With GGA-PBEsol, we obtain for TaNb3Mo4 (Pmmm) (+1.6% uniaxial strain along [010], other dimensions held) a min. optical phonon freq. at Γ (imag. as negative) of 94.39 cm-1.
With r2SCAN meta-GGA, we obtain for Hf2 Mo1 Si2 Zr1 (Fmm2, No. 42) a heat of formation of -0.64 eV per atom.